Calculated properties

PtBi<sub>3</sub>In<sub>6</sub> (Cm, No. 8)
functional: HSE06 hybrid DFT
average DOS within approximately ±0.4 eV of the Fermi level: 0.387 states/eV per atom

AlGaCaSe<sub>4</sub> (Cmcm, No. 63)
functional: HSE06 hybrid DFT
V/N: 26.5 Å^3/atom

Pt<sub>2</sub>PdSb<sub>2</sub> (R-3m, No. 166), uniaxial [1-100] strain of +2%, laterally clamped
functional: r2SCAN meta-GGA
average DOS within approximately ±0.2 eV of the Fermi level: 0.362 states/eV per atom
E<sub>strain</sub>: 4.184 meV atom⁻¹
axial stress under uniaxial loading (tensile positive): 3.266 GPa

OsTeSe (Pmn2<sub>1</sub>, No. 31)
functional: r2SCAN50
calculated minimum direct energy gap: 3.764 eV

KLiHgF6 (P312)
functional: PET-MAD-S 1.6 (machine-learned potential)
C<sub>44</sub>: 13.24 GPa
isotropic Poisson ratio (VRH): 0.331
longitudinal sound speed in the polycrystalline material: 3.290 km s⁻¹
v<sub>t</sub> (polycrystal): 1.655 km s⁻¹
elastic Debye temperature θ<sub>D</sub>: 218.8 K

YLiCl<sub>4</sub> (C2/m, No. 12)
functional: vdW-DF-cx
calculated E<sub>gap</sub>: 3.44 eV

Ga<sub>5</sub>AsSb<sub>4</sub> (Imm2, No. 44)
functional: HSEsol
calculated minimum direct energy gap: 0.562 eV
measured: GaAs0.2Sb0.8 (alloy, F-43m): band gap = 0.68 eV (polycrystal, 300 K, optical)

ZrMnCu<sub>2</sub>S<sub>4</sub> (Fmm2, No. 42)
functional: r2SCAN meta-GGA
calculated E<sub>gap</sub>: 1.43 eV